Fe4Ge, (110) thin film, thickness t ≈ 9 Å / PBEsol+DMFT / calculated bandgap: 0.00 eV
L12 PtNi3 [Pm-3m] / HISS / calculated bandgap: 0.00 eV
Ga2Te3 [Cc] / WC / calculated bandgap: 0.65 eV; vs experimental value: Ga2Te3 (F-43m): band gap 1.3 eV
MgAlB4 [P6/mmm], (11-20) face, d_slab = 4.5 Å / TASK / calculated bandgap: 0.00 eV; vs experimental value: bulk MgAlB4 (phase not stated): band gap 0 eV (a metal, no gap)
PdAuSnBi [P3m1], (11-20) face, d_slab = 8.6 Å / GGA-PBEsol / calculated bandgap: 0.00 eV
BaIr [R-3m] / HSEsol / calculated bandgap: 0.00 eV
ScZrGe [P4/nmm], (001) face, d_slab = 15.0 Å / r²SCAN / calculated bandgap: 0.00 eV
Sn4GeS4Se6 [Cm], sheet, 2 layers / HSE06+D3(BJ) / calculated bandgap: 1.26 eV
tetragonal CeC2, (110) face, d_slab = 7.9 Å / HSE / calculated bandgap: 0.00 eV; vs experimental value: bulk CeC2 (CaC2 type, I4/mmm): band gap 0 eV (metallic, no gap)
Mn3Ge [Pm-3m], (311) face, d_slab = 6.5 Å / HSE / calculated bandgap: 0.00 eV; vs experimental value: bulk Mn3Ge (phase not stated): band gap 0 eV (a metal, no gap)
AuBi [Fm-3m] / v2-sregTM / calculated bandgap: 0.00 eV
Hf3Zr3GaBi2 [P-62m], (10-10) face, d_slab = 13.2 Å / HSE / calculated bandgap: 0.00 eV
GaAlS2Se [Cm] / PBEsol+D3(BJ) / calculated bandgap: 1.78 eV
Na2TaVSe4 [P-6m2], (11-20) face, d_slab = 6.9 Å / r²SCAN / calculated bandgap: 0.00 eV
Ti2Ta [P6/mmm] / r²SCAN / calculated bandgap: 0.00 eV
VW2GeSi5 [I4mm] / rMS-RPBEl / calculated bandgap: 0.00 eV
ZrNbGa [P4/nmm] / WC / calculated bandgap: 0.00 eV
Hf4Ta3NbN4 [I4mm] / r²SCAN / calculated bandgap: 0.00 eV
LaYPdCu [F-43m] / HSEsol+SOC / calculated bandgap: 0.00 eV
MgHg2Zn2Te5 [I-4m2] / HSE / calculated bandgap: 1.12 eV
Mo2SSe3 [Pmn2_1] / DD-r2SCANH / calculated bandgap: 1.31 eV
Nb2NiAl3 [P6_3/mmc], (10-10) face, d_slab = 4.4 Å / GGA-PBEsol / calculated bandgap: 0.00 eV
HCoO2 [R-3m], (11-20) face, d_slab = 11.4 Å / r2SCAN+rVV10 / calculated bandgap: 0.32 eV
LaY2Ga6 [R-3m] / BEEF-vdW / calculated bandgap: 0.00 eV
BaAg2SiSe2Te2 [C2], (100) face, d_slab = 11.0 Å / HSE (remark: doubtful: the cells may differ in a second way, such as a distortion that only some of them made, so their differences needn't come from the stated change) / calculated bandgap: 2.03 eV
TiMo2NbC4 [C2/m], (010) face, d_slab = 4.6 Å / r2SCAN+SOC / calculated bandgap: 0.00 eV
Hf4ZrC2N3 [I4mm], (110) face, d_slab = 4.6 Å / r²SCAN / calculated bandgap: 0.00 eV
BaAs3 [P21/c], (010) surface, 11.7 Å film / LDA / calculated bandgap: 0.00 eV
CaPdBi [Pnma], (100) surface, 11.1 Å film / r²SCAN / calculated bandgap: 0.00 eV
FeCo3Ni8 [P-31m], (10-10) face, d_slab = 11.0 Å / GGA-PBEsol / calculated bandgap: 0.00 eV
Au8Ag3Ga2 [Cmmm] / r²SCAN / calculated bandgap: 0.00 eV
SrLaO4 [Cm], (010) face, d_slab = 8.1 Å / BLYP / calculated bandgap: 0.00 eV